Calculated properties

Task: estimate the DFT-r2SCAN result for Sc2PtCuAl4 intermetallic in Amm2, orthorhombic.
Answer: reflectivity at 450 nm 49 %, reflectivity at 550 nm 54 %, reflectivity at 633 nm 58 % and reflectivity at 650 nm 58 %